{"compound": "non-crystalline MoO₃ bearing 4.1 surface OH per nm² as a stand-in for the native oxide of Mo metal in comparison with non-crystalline SiO₂ bearing 4.1 surface OH per nm²", "system": "initial uptake of tricarbonyl(trimethylenemethane)ruthenium after the inhibitor acetic acid (100 Pa; a layer with a one-molecule gap in each cell wherever it stays), 10 Pa precursor partial pressure", "method": "transition-state theory on r²SCAN+rVV10 (no better than guessing on published processes)", "remark": "this method missed its lab check on sticking probabilities; first steps on ideal surfaces, not a film's selectivity; one patch of a glass that a learned potential made; the reference surface relaxed to a lower form; the slab has a lower form; this approach missed its lab check on selectivity; uptake on oxidised Mo is rough", "log10 of the uptake rate on oxidised Mo over that on SiO₂ at 150 °C": 4.0}